DFT results

Within MS-B86bl, RhSn2 (Fm-3m) is found to have a DOS near EF (about ±0.2 eV) of 0.376 states/eV per atom and a mean magnitude of the group velocity on the Fermi surface of 8.638 10⁵ m/s.
Sc3As2S (Immm) (at 10 gigapascals) was studied in MS-B86bl, where its DOS near EF (about ±0.2 eV) equals 0.256 states/eV per atom.
Within rSCAN, ScSe (F-43m) is found to have a DOS near EF (about ±0.2 eV) of 0.609 states/eV per atom, a mean magnitude of the group velocity on the Fermi surface of 4.458 10⁵ m/s and an energy difference ΔE with respect to the P63/mmc phase of 357.6 meV/atom.
Within HISS, ordered Zr2In0.5Ga0.5 (I422) is found to have a DOS near EF (about ±0.2 eV) of 0.800 states/eV per atom.
Within PBEsol+SOC, ZrIn2Ga (I4/mmm) (at 1 GPa) is found to have a DOS near EF (about ±0.2 eV) of 0.301 states/eV per atom and a mean magnitude of the group velocity on the Fermi surface of 7.212 10⁵ m/s.
Within DFT (r2SCAN), HfAu4 (I4/m) is found to have a DOS near EF (about ±0.2 eV) of 0.253 states/eV per atom.
Within DFT (r2SCAN), AgCuIn2 (I4/mmm) is found to have a DOS near EF (about ±0.2 eV) of 0.321 states/eV per atom, a mean magnitude of the group velocity on the Fermi surface of 11.29 10⁵ m/s, a ħω_p (directional average) of 8.946 eV, a ħω_p,ab of 9.046 eV, a c-axis Drude plasma frequency of 8.743 eV and a mean ρ0 × λ over crystal directions of 8.537 10⁻¹⁶ Ω m².
Within DFT (r2SCAN), TiCo2In (Fm-3m) (remark: doubtful) is found to have a DOS near EF (about ±0.2 eV) of 0.502 states/eV per atom, a mean magnitude of the group velocity on the Fermi surface of 3.525 10⁵ m/s, a spin polarization near the Fermi level of 14.76 % and a maximum spin magnetic moment on a single atom of 1.012 Bohr magnetons.
ScCu2Zn (Fm-3m) (cell parameters taken from ScAu2Zn) was studied in TM, where its DOS near EF (about ±0.2 eV) equals 0.676 states/eV per atom and its mean magnitude of the group velocity on the Fermi surface equals 4.818 10⁵ m/s.
Within DFT (PBEsol), ZnSb (P-1) is found to have a DOS near EF (about ±0.2 eV) of 0.087 states/eV per atom.
InGeGaTe3 (I4mm) (-1% biaxial strain parallel to (100)) was studied in DFT (LDA) (remark: doubtful: the average over energy may be far from the value at the Fermi level itself, and can even change the other way), where its DOS near EF (about ±0.2 eV) equals 0.382 states/eV per atom.
NiAs-type IrSn (+0.5% biaxial strain parallel to (11-20)) was studied in SOGGA, where its DOS near EF (about ±0.2 eV) equals 0.386 states/eV per atom, its mean magnitude of the group velocity on the Fermi surface equals 7.907 10⁵ m/s, its strain energy per atom equals 0.621 meV/atom and its mean in-plane stress σ∥ (positive = tensile) equals 0.968 GPa.
WSi (P4/nmm) (uniaxial [100] strain of +2%) was studied in DFT (r2SCAN), where its DOS near EF (about ±0.2 eV) equals 0.245 states/eV per atom, its mean magnitude of the group velocity on the Fermi surface equals 4.686 10⁵ m/s, its strain energy per atom equals 4.945 meV/atom and its uniaxial stress σ (positive in tension) equals 5.504 GPa.
Within DFT (r2SCAN), Al4PN2Sb (Pm) is found to have a DOS near EF (about ±0.2 eV) of 0.131 states/eV per atom.
Within WC, AuCu3Zn4 (P4/mmm) is found to have a DOS near EF (about ±0.2 eV) of 0.246 states/eV per atom.
VIr2Rh (P4/mmm) (+1% biaxial strain parallel to (110)) was studied in DFT (LDA), where its DOS near EF (about ±0.2 eV) equals 0.556 states/eV per atom, its mean magnitude of the group velocity on the Fermi surface equals 4.838 10⁵ m/s, its strain energy per atom equals 6.034 meV/atom and its mean in-plane stress σ∥ (positive = tensile) equals 7.298 GPa.